When AcAlO3 [Pm-3m] is calculated with DFT (r2SCAN), the bulk modulus is 203 GPa.